DFT results

Within HSE06 on r2SCAN geometries, an O atom (bonded to 4 In at 2.12 to 2.26 Å) in amorphous indium-gallium oxide (2:1 In:Ga) (sample 7, generated by quenching, no defect introduced) (remark: such values missed their lab check; a learned potential made the glass) is found to have a ¹⁷O C_Q of 4.83 MHz.
Within r²SCAN, an O atom (bonded to 4 Ga at 1.91 to 2.23 Å) in a-Ga2O3 (sample 8, generated by quenching, no defect introduced) (remark: such values missed their lab check; a learned potential made the glass) is found to have a ¹⁷O C_Q of 2.23 MHz and a quadrupolar asymmetry of 0.71.
An O atom (neighbours Ga at 1.88 Å (which has 5 O), Zn at 1.99 Å (4 O), Ga at 2.09 Å (4 O), In at 2.24 Å (6 O); 3.84 Å from the defect) at interstitial H (charge -1; as H on metal; nearest metals Ga at 1.8 Å, In at 1.9 Å, Ga at 3.1 Å, Ga at 3.3 Å and Ga at 3.3 Å) in non-crystalline In–Ga–Zn oxide with [In]:[Ga]:[Zn] = 1:3:2 was studied in HSE06 on r2SCAN geometries (remark: such values missed their lab check; a learned potential made the glass; usually not the lowest form at this charge; includes a lasting rearrangement of the glass), where its ¹⁷O C_Q equals 2.93 MHz and its quadrupolar asymmetry equals 0.66.
Within LAK on r2SCAN geometries, an O atom (bonded to 3 In; to 4 In without the defect; 3.16 Å from the defect) at interstitial H (charge +1; as a hydroxyl; nearest metals In at 2.6 Å, In at 2.7 Å, In at 2.7 Å, In at 2.9 Å and In at 2.9 Å) in a-In2O3 (remark: such values missed their lab check; a learned potential made the glass) is found to have a ¹⁷O C_Q of 4.90 MHz.
An O atom (bonded to 2 Ga and 1 Zn; 2.54 Å from the defect) at an O vacancy holding one H (charge -1; as H on metal; the missing O was bonded to 2 Ga and 1 Zn; nearest metals Ga at 1.6 Å, Ga at 1.6 Å, Zn at 2.3 Å, Ga at 2.9 Å and Ga at 3.1 Å) in amorphous gallium-zinc oxide (5:1 Ga:Zn) was studied in HSE06 on r2SCAN geometries (remark: such values missed their lab check; a learned potential made the glass; metals trap two of the electrons), where its ¹⁷O C_Q equals 5.00 MHz.
Within r²SCAN, an O atom (bonded to 4 In; 3.28 Å from the defect) at an O vacancy holding one H (charge -1; as H on metal; the missing O was bonded to 3 In and 1 Zn; nearest metals In at 1.9 Å, Zn at 2.2 Å, In at 2.3 Å, In at 2.5 Å and Ga at 3.2 Å) in amorphous In-Ga-Zn oxide (In:Ga:Zn = 4:1:1) (remark: such values missed their lab check; a learned potential made the glass; it may ionize in a larger cell; metals trap two of the electrons, and in HSE06 such forms are almost never as stable as charge +1) is found to have a ¹⁷O C_Q of 2.50 MHz and a quadrupolar asymmetry of 0.57.
An O atom (bonded to 3 Ga; 3.78 Å from the defect) at interstitial H (charge +1; as a hydroxyl; nearest metals Ga at 2.3 Å, Zn at 2.4 Å, Zn at 2.4 Å, Ga at 2.7 Å and Ga at 3.0 Å) in non-crystalline In–Ga–Zn oxide with [In]:[Ga]:[Zn] = 1:4:1 was studied in HSE06 on r2SCAN geometries (remark: such values missed their lab check; a learned potential made the glass), where its ¹⁷O C_Q equals 6.32 MHz.
Within r²SCAN, an O atom (bonded to 1 Ga and 2 Zn; 3.25 Å from the defect) at an O vacancy (charge +2; the missing O was bonded to 3 Ga; nearest metals Ga at 1.8 Å, Ga at 1.8 Å, Ga at 2.3 Å, Zn at 3.3 Å and Zn at 3.4 Å) in amorphous gallium-zinc oxide (1:1 Ga:Zn) (remark: such values missed their lab check; a learned potential made the glass; includes a lasting rearrangement of the glass) is found to have a ¹⁷O C_Q of 5.41 MHz and a quadrupolar asymmetry of 0.31.
Within HSE06 on r2SCAN geometries, an O atom (bonded to 2 In and 2 Zn; 2.87 Å from the defect) at an O vacancy holding two H (charge +2; as one H on metal and a hydroxyl; the missing O was bonded to 2 In and 2 Zn; nearest metals In at 2.1 Å, Zn at 2.1 Å, Zn at 2.4 Å, In at 2.8 Å and Zn at 3.0 Å) in amorphous indium-zinc oxide (1:2 In:Zn) (remark: such values missed their lab check; a learned potential made the glass) is found to have a ¹⁷O C_Q of 1.84 MHz.
An O atom (bonded to 1 Ga and 2 Zn; 2.95 Å from the defect) at an O vacancy (charge +2; the missing O was bonded to 1 Ga and 3 Zn; nearest metals Ga at 1.8 Å, Zn at 2.2 Å, Zn at 2.3 Å, Zn at 2.3 Å and Zn at 3.1 Å) in amorphous gallium-zinc oxide (1:2 Ga:Zn) was studied in r²SCAN (remark: such values missed their lab check; a learned potential made the glass), where its ¹⁷O C_Q equals 6.00 MHz and its quadrupolar asymmetry equals 0.32.
An O atom (bonded to 1 Ga and 2 Zn; to 1 Ga and 3 Zn without the defect; 3.72 Å from the defect) at an O vacancy (charge 0; the missing O was bonded to 4 Zn; nearest metals Zn at 1.6 Å, Zn at 1.9 Å, Zn at 1.9 Å, Zn at 3.0 Å and In at 3.6 Å) in amorphous In-Ga-Zn oxide (In:Ga:Zn = 1:1:4) was studied in HSE06 on r2SCAN geometries (remark: such values missed their lab check; a learned potential made the glass), where its ¹⁷O C_Q equals 3.74 MHz.
Within HSE06 on r2SCAN geometries, an O atom (bonded to 4 Ga; 3.62 Å from the defect) at interstitial H (charge +1; as a hydroxyl; nearest metals Ga at 2.3 Å, Ga at 2.5 Å, Ga at 2.6 Å, Ga at 2.7 Å and Ga at 2.9 Å) in amorphous indium-gallium oxide (1:5 In:Ga) (remark: such values missed their lab check; a learned potential made the glass) is found to have a ¹⁷O C_Q of -2.70 MHz.
An O atom (bonded to 2 Ga and 1 Zn; 3.84 Å from the defect) at interstitial H (charge -1; as H on metal; nearest metals Ga at 1.5 Å, Ga at 2.5 Å, Ga at 2.8 Å, Ga at 3.0 Å and Ga at 3.1 Å) in amorphous Ga-Zn oxide (Ga:Zn = 2:1) was studied in LAK on r2SCAN geometries (remark: such values missed their lab check; a learned potential made the glass; usually not the lowest form at this charge), where its ¹⁷O C_Q equals 5.30 MHz.
An O atom (bonded to 3 In and 1 Zn; 2.60 Å from the defect) at an O vacancy holding one H (charge -1; as H on metal; the missing O was bonded to 2 In and 2 Zn; nearest metals Zn at 1.5 Å, In at 1.7 Å, Zn at 2.1 Å, In at 2.5 Å and In at 3.5 Å) in non-crystalline In–Ga–Zn oxide with [In]:[Ga]:[Zn] = 2:1:3 was studied in r²SCAN (remark: such values missed their lab check; a learned potential made the glass; it may ionize in a larger cell; metals trap two of the electrons, and in HSE06 such forms are almost never as stable as charge +1), where its ¹⁷O C_Q equals 2.78 MHz and its quadrupolar asymmetry equals 0.64.
An O atom (bonded to 3 In; 3.42 Å from the defect) at an O vacancy holding one H (charge +1; as H on metal; the missing O was bonded to 3 In and 1 Ga; nearest metals Ga at 1.9 Å, In at 2.3 Å, In at 2.5 Å, In at 2.8 Å and In at 3.5 Å) in non-crystalline In–Ga–Zn oxide with [In]:[Ga]:[Zn] = 10:1:1 was studied in LAK on r2SCAN geometries (remark: such values missed their lab check; a learned potential made the glass), where its ¹⁷O C_Q equals 4.81 MHz.
Within HSE06 on r2SCAN geometries, an O atom (bonded to 2 In and 2 Zn; 3.56 Å from the defect) at interstitial H (charge -1; as H on metal; nearest metals In at 1.8 Å, In at 2.1 Å, In at 2.4 Å, Zn at 3.0 Å and Zn at 3.1 Å) in amorphous indium-zinc oxide (2:1 In:Zn) (remark: such values missed their lab check; a learned potential made the glass; usually not the lowest form at this charge) is found to have a ¹⁷O C_Q of -2.42 MHz.